Task: estimate the r²SCAN+rVV10 result for hexagonal HfAs (No. 194).
Answer: net magnetic moment 0.0 μB/atom

Task: estimate the rev-vdW-DF2 result for monoclinic LaCF (No. 12).
Answer: net magnetic moment 0.0 μB/atom

Task: estimate the r²SCAN result for Ti2In (I4/mmm).
Answer: net magnetic moment 0.0 μB/atom

Task: estimate the r²SCAN result for WC-type OsB.
Answer: net magnetic moment 0.0 μB/atom

Task: estimate the r²SCAN result for BaRh2Zn3 (P6/mmm).
Answer: net magnetic moment 0.0 μB/atom

Q: What does r²SCAN+rVV10 give for tetragonal MgIn2SnAs4 (No. 121)?
A: The net magnetic moment is 0.0 μB/atom.

Q: What does r²SCAN give for tetragonal Gd2OsAg (No. 123)?
A: The net magnetic moment is 3.6 μB/atom.

Task: estimate the r²SCAN result for Sc6AsS3 (C2/m).
Answer: net magnetic moment 0.0 μB/atom

Q: What does r²SCAN give for monoclinic Cd2ZnSe2S (No. 8)?
A: The net magnetic moment is 0.0 μB/atom.

Task: estimate the r²SCAN+rVV10 result for orthorhombic ZrSn2 (No. 70).
Answer: net magnetic moment 0.0 μB/atom

Q: What does r²SCAN give for hexagonal Tl3MnO4 (No. 173) (remark: the magnetic order is undecided)?
A: The net magnetic moment is 0.2 μB/atom.

Task: estimate the r²SCAN+rVV10 result for spinel ZnCo2O4.
Answer: net magnetic moment 0.0 μB/atom

Task: estimate the r²SCAN result for Ba(BF4)2 (C2/m).
Answer: net magnetic moment 0.0 μB/atom

Task: estimate the r²SCAN result for monoclinic K3TbCl6 (No. 14) (remark: 4f moments left out).
Answer: net magnetic moment 0.0 μB/atom

Q: What does HSE give for monoclinic CaGe4O9 (No. 5)?
A: The net magnetic moment is 0.0 μB/atom.

Task: estimate the r²SCAN+U result for Ni3O(OH)4 (Pnma).
Answer: net magnetic moment 0.0 μB/atom

Q: What does r²SCAN give for orthorhombic ThMnAl (No. 74)?
A: The net magnetic moment is 0.0 μB/atom.

Q: What does r²SCAN+rVV10 give for monoclinic Zr2NiAs (No. 11)?
A: The net magnetic moment is 0.0 μB/atom.

Task: estimate the GGA-PBEsol result for rhombohedral Ni3RhGa4 (No. 146).
Answer: net magnetic moment 0.0 μB/atom

Q: What does r²SCAN give for monoclinic IrBi2 (No. 14)?
A: The net magnetic moment is 0.0 μB/atom.

Task: estimate the r²SCAN result for TmIr3Ge7 (R-3c) (remark: 4f moments left out).
Answer: net magnetic moment 0.0 μB/atom

Task: estimate the HSEsol result for Ag3SbO4 (P4122).
Answer: net magnetic moment 0.0 μB/atom

Task: estimate the r²SCAN result for trigonal Ti2Mn4Al3 (No. 164).
Answer: net magnetic moment 0.0 μB/atom

Q: What does r²SCAN give for rhombohedral La2N (No. 166)?
A: The net magnetic moment is 0.3 μB/atom.